Calculated properties

[PBEsol on HSE06 geometries] bixbyite In2O3 (Ia-3), Co on In's site, charge -1, spin 3/2, on the In site with 6 O at a mean 2.19 Å, about C2 symmetry, nucleus: In with 6 O at 2.16 to 2.21 Å, 3.78 Å from the atom with the most spin, mean of 2 alike: ¹¹⁵In nuclear quadrupole coupling constant = 149 MHz, local spin population from Voronoi analysis = 0.002 electrons
[r2SCAN+rVV10 on rescaled r2SCAN geometries] TiSi2 (Fddd), interstitial P, P takes a site of Si and pushes that atom out, under 1 bar each of PH3 and H2, if no compound forms (remark: not checked against measurements; the lowest interstitial has a host atom off its site, which may take a high barrier to reach; in the undisturbed crystal it would dissolve less, bind to vacancies more strongly and perhaps move faster): common logarithm of the equilibrium P-to-host atom ratio in solid solution at 100 °C = -22.8, common logarithm of the equilibrium P-to-host atom ratio in solid solution at 400 °C = -11.9, common logarithm of the equilibrium P-to-host atom ratio in solid solution at 800 °C = -6.8
[PBEsol with a finer k-mesh on r2SCAN+rVV10 geometries] a shorted capacitor of polar (Pca21) ZrO2 (001) between O-ended IrO2(100) electrodes, 8 cation planes thick, rutile IrO2 strained to fit the film, single domain, polarization counted from cubic fluorite, polarized from bottom to top, with one O moved from the film's outermost layer into the electrode at the bottom interface, one per 80 Å², neutral cell (remark: the same calculation in r2SCAN+rVV10 missed its lab check; an electrode reconstructed; the film didn't stay uniform, so its phase and any polarization are only the starting ones): reaction energy for oxygen transfer from the film into the electrode = 5.56 eV
[r2SCAN + harmonic transition-state theory] trinickel silicide (Pm-3m, cubic), sulfur interstitial migration, S2 atmosphere at 1 bar, treated as a dilute solid solution with no compound precipitation (remark: not checked against measurements; the small cell strains the interstitial, raising its energy; the small cell strains the saddle, raising its energy; one hop wasn't confirmed by a DFT saddle, so a barrier may be higher): log10 permeability in atoms/(m·s) at 100 °C = -38.0, log10 permeability in atoms/(m·s) at 400 °C = -13.2, log10 permeability in atoms/(m·s) at 800 °C = -1.7
[LAK on r2SCAN geometries] amorphous oxide with a metal composition of In:Ga:Zn = 1:3:6, O atom (bonded to 2 Ga and 2 Zn; 3.25 Å from the defect) at an O vacancy (charge +2; the missing O was bonded to 4 Zn; nearest metals Zn at 2.1 Å, Zn at 2.6 Å, Zn at 2.8 Å, Zn at 2.9 Å and Ga at 3.5 Å) (remark: such values missed their lab check; a learned potential made the glass): ¹⁷O QCC (C_Q) = 3.11 MHz
[r2SCAN on HSE06 geometries] ZB gallium(III) arsenide, pair made of tellurium replacing arsenic and a vacant gallium site, charge -1, spin 1/2, about Cs symmetry, nucleus: Ga with 4 As at 2.45 to 2.47 Å, 2.45 Å from the atom with the most spin (remark: sensitive to the k-mesh): local spin population from Voronoi analysis = 0.008 electrons
[RPBE + transition-state theory with a kT/h prefactor] O vacancy close to the Ge(001)/GeO2 interface, 0.6 Å into the amorphous GeO2 from interface 1, total charge 0, reaction: among the atoms of Ge-Ge + HCl, a step that breaks Ge-Ge and O-H and forms Ge-Cl, Ge-O, Ge-H and Ge-O (remark: one path at one site in one model; a more direct path may be much lower; may include a change elsewhere in the stack; not checked against measurements): log10 k_f (k_f in s⁻¹, ZPE-corrected) at 125 °C = 9.6, log10 k_f (k_f in s⁻¹, ZPE-corrected) at 400 °C = 11.2, log10(k_reverse [s⁻¹]) at 125 °C, incl. ZPE = -8.5, log10(k_reverse [s⁻¹]) at 400 °C, incl. ZPE = 0.5
[r2SCAN+rVV10] α-cristobalite SiO2(101) with a single-silanol density of 4.9 nm⁻², reaction O-SiHCl2* + OH → O-SiCl2(OH)* + H (ligand's substitution by a radical; following O-H* + SiHCl3 → O-SiHCl2* + HCl; the grafted Si is bonded to one O of the surface), calculated in a cell of 1.63 square nanometers: newly formed Si–O bond distance in the final state = 1.62 Å
[PBE0-D3(BJ)//ωB97X-D3(BJ)] reactant complex (RC) of the protolysis In(CH3O)Cl2(g) + CH3OH(g) → In(CH3O)2Cl(g) + HCl(g), spin-zero state (remark: not checked against measurements): ΔH_298 with respect to the isolated reactants = -79.3 kJ/mol
[HISS] hexagonal La2O3 (P-3m1), Cr on La's site, net spin 0 μB at charge +3 and 1 μB at charge +2 (remark: a lower electronic state was found; the host also self-traps holes; such values missed their lab check): vertical valence-band-to-defect transition energy, initial charge +3 = 2.20 eV
[r²SCAN] In-Ga-O in the amorphous phase (In:Ga at. ratio 1:5), O atom (bonded to 3 Ga; 3.62 Å from the defect) at an O vacancy holding two H (charge +2; as one H on metal and a hydroxyl; the missing O was bonded to 1 In and 2 Ga; nearest metals Ga at 1.8 Å, Ga at 1.9 Å, In at 2.5 Å, Ga at 3.2 Å and Ga at 3.6 Å) (remark: not checked against measurements; a learned potential made the glass; without the cell's charged background, about 0.2 eV higher per unit of positive charge; with the core hole its sign may differ): initial-state O 1s core-level shift (CLS) from the mean O binding energy in the defect-free film = 0.41 eV, O 1s binding energy shift without final-state effects, relative to the same atom in the absence of the defect = 0.23 eV
[r²SCAN] amorphous In-Ga oxide (In:Ga = 3:1), In atom (bonded to 6 O; 2.63 Å from the defect) at interstitial H (charge +1; as a hydroxyl; nearest metals Ga at 2.4 Å, In at 2.6 Å, In at 2.7 Å, In at 3.4 Å and In at 3.6 Å) (remark: not checked against measurements; a learned potential made the glass; without the cell's charged background, about 0.2 eV higher per unit of positive charge; with the core hole its sign may differ): initial-state In 1s core-level shift (CLS) from the mean In binding energy in the defect-free film = 0.05 eV, In 1s binding energy shift without final-state effects, relative to the same atom in the absence of the defect = 0.47 eV
[DD-r2SCAN] monoclinic hafnium dioxide, pair made of indium replacing hafnium and an interstitial hydrogen atom, net spin moment: 1 μB for charge -1, 0 μB for charge -2, metastable defect configuration for charge -1 (remark: one charge is never the lowest (negative U); the pair isn't bound at some charges; such values missed their lab check): vertical emission energy for radiative capture of an electron by the defect in charge state -1 = 0.93 eV, vertical excitation energy from the defect level to the CBM, initial charge state -2 = 4.95 eV
[DD-r2SCAN] diamond-cubic germanium, pair made of substitutional gallium and substitutional sulfur, spin magnetic moments of 0 and 1 μB in charge states +1 and 0, respectively (remark: depends on the cell's size): ΔQ (+1/0) = 1.27 amu^½ Å, max. atomic displacement, +1/0 = 0.06 Å
[r²SCAN] tungsten carbide (P-6m2, hexagonal), WC structure, sheared on the (0001) plane in the [2-1-10] direction, all other stresses zero (remark: past the first instability in r2SCAN): shear-induced dilatation at 17.5% shear strain = 2.1 %, shear-induced dilatation at 21% shear strain = 3.0 %, shear-induced dilatation at 24.5% shear strain = 3.8 %, shear-induced dilatation at 26.2% shear strain = 4.3 %, shear-induced dilatation at 28% shear strain = 4.8 %
[HISS] Si vacancy defect near the (001) Si/Al2O3 interface, 4.6 Å into the Si from interface 2, the lower (001) face of Si against Al2O3, at a site bonded to 4 Si (remark: one site in one model; the same calculation in HSE06 missed its lab check): effective U for charge state +1 = 0.49 eV
[TASK on r2SCAN geometries] P6₃mc phase of InN with 1.39% of its nitrogen atoms replaced by oxygen (4.5×10²⁰ cm⁻³), without spin-orbit coupling, periodic arrangement of neutral dopant atoms, undoped bulk r2SCAN cell dimensions (remark: not checked against measurements): free-electron count per dopant = 1
[r2SCAN+rVV10] amorphous Si3N4 slab bearing 4.3 NH2 and 4.3 NH per square nanometer of surface, etch step (*N)SiF3 + HF(g) + NH3(g) → *NH + NH3(g) + SiF4(g) (HF breaking the last Si-N back bond, with NH3 as the proton's relay; once the site has reacted with 2 HF), four-coordinate Si site, Si-F = 1.58/1.58/1.58 Å and Si-N = 1.67 Å in the initial state, 1.67 Å bond dissociates, 1.16 nm² periodic cell (remark: its edge-sharing tetrahedra may be unusually reactive; one patch of a glass that a learned potential made; one site of one small amorphous model; the surface is metastable, as it has a lower form): newly formed N–H bond distance in the product state = 1.01 Å
[r²SCAN] tantalum disilicide (P6222, hexagonal), free-standing (0001) nanofilm (thickness 1.31 nm), thickness of 6 atomic planes (remark: this method missed its lab check on elements' work functions): work function Φ = 4.18 eV
[HSE06] hexagonal gallium(III) nitride, silver replacing gallium, charge -1, spin 1/2, about C3v symmetry, nucleus: N with 4 Ga at 1.96 Å, 5.35 Å from the atom with the most spin: smallest-magnitude principal value of the ¹⁴N hyperfine tensor = 4.45 MHz, ¹⁴N A-tensor eigenvalue of intermediate magnitude = 4.45 MHz, A(¹⁴N) principal value (largest in magnitude) = 5.76 MHz, core spin-polarisation contribution to the ¹⁴N Fermi contact term = -0.25 MHz
[RPBE//rev-vdW-DF2] CH2C(O)CHC(O)O* + O* -> CHC(O)CHC(O)O* + OH* on Rh (100) (remark: not checked against measurements): ΔE of reaction with adsorbates at infinite separation = 0.10 eV
[r²SCAN] interfacial N dangling bond backed by two Si and one Ga, with H added, in Si3N4 on the polar faces of GaN, Ga-face (0001) GaN/a-Si3N4 interface 1, 1.3 Å into the Si3N4 (remark: one site in one model; this method missed its lab check): N–H bond length in charge state 0 = 1.047 Å, harmonic-approximation N-H stretch wavenumber ν̃ at q = 0 = 2939 cm^-1, anharmonic ν̃(N–H) stretch, charge state 0 = 2607 cm^-1, harmonic ω(N-D) at charge state 0 = 2147 cm^-1, anharmonically corrected N-D stretch wavenumber for charge state 0 = 1975 cm^-1
[HSE06 on r2SCAN geometries] amorphous In-Ga-Zn oxide (In:Ga:Zn = 4:2:3), O vacancy holding one H (charge 0; as H on metal; the missing O was bonded to 3 In; nearest metals In at 2.0 Å, In at 2.0 Å, In at 2.3 Å, Zn at 2.8 Å and Zn at 3.0 Å) (remark: not checked against measurements; a learned potential made the glass; it may ionize in a larger cell; this form is never the stable one in HSE06): standard deviation of the complete electron paramagnetic resonance line shape from hyperfine coupling to indium, gallium and hydrogen nuclei = 47.4 mT, rms width of the whole ESR spectrum from In, Ga and H hyperfine coupling with the dominant nucleus omitted = 29.2 mT, PR_spin (fraction of cell, ≈170 atoms) = 0.048
[r2SCAN + harmonic transition-state theory] IrO2 (P42/mnm), Cl migration by the interstitial mechanism, at rest Cl takes a site of O and pushes that atom out, in the fastest direction, along [001], under 1 bar each of HCl and H2, as if the solution stayed dilute and no compound formed (remark: not checked against measurements; one saddle of the network is mostly a move of host atoms, with an assumed prefactor; an unconverged hop may be higher; a lower path may have been missed; reaching this path from the most stable site may cost more): log10 permeability in atoms/(m·s) at 100 °C = -88.4, log10 permeability in atoms/(m·s) at 400 °C = -41.5, log10 permeability in atoms/(m·s) at 800 °C = -19.7
[HSE06] ordered In0.25Al0.75P (P-43m, cubic), interstitial magnesium atom, ordered structure, atoms exchanged with the bulk elements (remark: a lower state may be missing; not checked against measurements): E_form (E_F at midgap) = 1.12 eV, q minimizing the formation energy E_f(q) at E_F = E_g/2 above the VBM = 2 e, formation energy (charge +2, Fermi level at VBM) = -1.28 eV, formation energy (charge +1, Fermi level at VBM) = 0.83 eV
[transition-state theory with Eckart tunneling on ωB97M-V//ωB97X-D3(BJ)] gas-phase conversion of SiH2I2 to SiHI2SiCl3 via silylation by Si2Cl6 with release of SiHCl3 (remark: not checked against measurements): log10 per-collision reaction probability (HPL, 100 °C) = -44.1, log10 per-collision reaction probability (HPL, 200 °C) = -36.2, log10 per-collision reaction probability (HPL, 300 °C) = -31.0, log10 per-collision reaction probability (HPL, 400 °C) = -27.3
[PBEsol] diffusion of the pair of substitutional Cu and a vacancy on Ti sites along the Σ3 (111)[1-10] symmetric tilt grain boundary in rock-salt TiN (remark: not checked against measurements): E_m along [1-10] = 3.12 eV, E_m along [11-2] = 3.12 eV, migration barrier along the easiest direction, referenced to bulk = 0.12 eV, migration barrier in the easiest direction minus the bulk's, plus the segregation energy = 0.24 eV
[PBEsol ΔSCF on HSE06 geometries] Si3N4/Si(111), N atom (bonded to 1 H at 1.01 Å and 2 Si at 1.76 to 1.77 Å; 2.4 Å from the defect's centre; 1.2 Å into the amorphous Si3N4 from the interface) at an N vacancy (charge -1; 2.2 Å into the amorphous Si3N4 from the interface) in a stack (remark: atoms' shifts narrowly missed their lab check; one small model of the interface): core-level shift (CLS) of N 1s from its mean binding energy inside the pristine (defect-free) amorphous Si3N4 = 0.03 eV, nitrogen 1s chemical shift excluding final-state screening, referred to the average photoemission line inside the amorphous Si3N4 film without the defect = 0.34 eV, N 1s binding energy shift arising from final-state effects, relative to the average line inside the amorphous Si3N4 in the absence of the defect = -0.31 eV
[r2SCAN on HSE06 geometries] wurtzite aluminum nitride (P63mc, hexagonal), pair made of zirconium replacing aluminum and a native nitrogen interstitial, charge +1, spin 1/2, about C1 symmetry, nucleus: Al with 4 N at 1.86 to 1.91 Å, 2.42 Å from the atom with the most spin: ²⁷Al nuclear quadrupole coupling constant (NQCC) = 11.3 MHz, local spin population from Voronoi analysis = 0.021 electrons
[DD-PBE0 on HSE06 geometries] alpha-Al2O3 (R-3c), C on Al's site next to La on Al's site, charge -2, spin 1/2, about C1 symmetry, nucleus: C with 2 O at 1.41 to 1.43 Å, 1 Al at 2.11 Å and 1 La at 2.78 Å, part of the defect and with the most spin: ¹³C Fermi contact term a = 257 MHz, dipolar part of the ¹³C hyperfine interaction, (A∥ − A_iso)/2 = 85.0 MHz, local spin population from Voronoi analysis = 0.734 electrons
[binary-encounter-Bethe (BEB) theory on G0W0 levels//ωB97X-D3(BJ)] gaseous AlH2(PH3), name: dihydrido(phosphine)aluminium (remark: not checked against measurements): total electron impact ionisation cross-section at 8 eV = 0.386 Å², total electron impact ionisation cross-section at 10 eV = 0.977 Å², total electron impact ionisation cross-section at 12 eV = 1.81 Å², total electron impact ionisation cross-section at 15 eV = 3.28 Å², total electron impact ionisation cross-section at 20 eV = 5.86 Å², total electron impact ionisation cross-section at 30 eV = 8.70 Å²
[B3LYP-D4/C-PCM with no outer waters] aqueous [La(C2O4)(OH)(H2O)5], distorted dodecahedral, singlet, ligand bound by 2 carboxyl O; ligand, in any protonation state: oxalate: oxygen–hydrogen bond length for the most positive hydrogen = 0.970 Å, zero point energy E_ZP = 403.1 kJ/mol, coordination number of La = 8